Simulation summary

Compound	Space group	Case	Method	Result
Pb$_{4}$GeCSn$_{2}$	P3m1	periodic 1/1 multilayer	PET-OMAD-S (machine-learned potential)	heat of formation 0.62 eV atom⁻¹
Ta$_{2}$CN	P$\bar{6}$2m	periodic 2/2 multilayer	DFT (r2SCAN)	crystal density 13.64 g cm⁻³; average nearest-neighbour interatomic distance 2.107 Å; a 5.266 Å; unit-cell edge length c 11.80 Å; mean N–neighbor distance (5 nearest neighbors) 2.171 Å; mean C–neighbor distance (5 nearest neighbors) 2.164 Å
InGaSSe	-	sheet, two monolayers stacked with a 180° twist, selenium above gallium	PBE+D3(BJ)	theoretical min. direct gap 1.214 eV
InAlSbAs	R3m	-	DFT (PBEsol)	atomic volume 28.7 Å³/atom